r2SCAN+rVV10 with HSE06 band edges run on monoclinic Bi₃InSn₂Se₈ [C2/m, monoclinic], lithium on the tin site (Li_Sn) finished: transition level above valence band (+1/-1) = 0.17 eV, transition level below conduction band (+1/-1) = 0.48 eV
r²SCAN run on rock-salt calcium monosulfide, (100) surface plane, CaS termination above CaS finished: tensile surface stress averaged over directions = 1.1 N/m
r²SCAN run on monoclinic La₁₅GdO₂₄ [C2, monoclinic], (110) surface plane, LaO₂ termination above La₃O₄, from the bulk band edges finished: electron affinity = 0.43 eV
HSE run on orthorhombic lithium orthothioborate [Pnma, orthorhombic], sulfur monovacancy (V_S) (remark: further charges may be stable) finished: transition level above valence band (+2/0) = 1.74 eV, transition level below conduction band (+2/0) = 2.39 eV
r2SCAN+rVV10 with HSE06 band edges run on hexagonal W₂MoSe₂S₄ [P6̄m2, hexagonal], selenium-on-sulfur antisite defect (Se_S), site 2h at 1/3 2/3 0.25, in the growth that favours it most finished: formation energy with Fermi level in mid gap = -0.02 eV
r²SCAN run on cubic CrGa₄ [Im3̄m, cubic], (110) surface plane, 2 Ga termination above CrGa₂ and, on the other side, CrGa₂ termination above 2 Ga finished: mean surface energy = 1.65 J/m², mean tensile surface stress averaged over directions = -0.1 N/m
r²SCAN run on orthorhombic Au₃In [Pmmn, orthorhombic], (001) surface plane, 2 Au termination above AuIn finished: outer atoms move out from slab middle (Au) = -0.16 Å
HSE run on 3C-SiC [F-43m], P on Si's site (remark: shallow levels aren't counted) finished: only stable charge = 1 e
DD-RSH-CAM run on YAM (yttrium aluminium monoclinic), magnesium on the aluminum site (Mg_Al), site 4e at 0.09 0.68 0.38 (remark: further charges may be stable) finished: transition level above valence band (+1/-1) = 2.28 eV, transition level below conduction band (+1/-1) = 5.47 eV
r2SCAN with HSE06 band edges run on weberite-type Y₃TaO₇ [C222₁, orthorhombic], iron on the tantalum site (Fe_Ta) (remark: further charges may be stable) finished: unpaired electrons (charge +1) = 4, unpaired electrons (charge 0) = 3, unpaired electrons (charge -1) = 4, unpaired electrons (charge -2) = 5, unpaired electrons (charge -3) = 4
HSE run on rhombohedral Bi₆SeO₁₂ [R3̄, rhombohedral], (112̄0) surface plane, Bi termination above O and BiO, from the bulk band edges finished: electron affinity = 2.33 eV
r2SCAN with HSE06 band edges run on trigonal MgZn₇O₈ [P3m1, trigonal], cerium on the zinc site (Ce_Zn), site 1b at 1/3 2/3 0.5 (remark: further charges may be stable) finished: emission width at 300 K (hole capture at charge +1) = 0.46 eV